r2SCAN+rVV10 gives an F atom (bonded to 3 Ta of the surface) of reacted SiF4 (split into F3Si (on Ta) and F (on Ta)) on bare Ta(110) (coverage 0.81 per nm²) (remark: other products may be lower) a shortest bond length F-Ta (to the surface) of 2.22 Å, a longest bond length F-Ta (to the surface) of 2.25 Å and a height above the adsorbate-free surface's top heavy atom of 1.4 Å.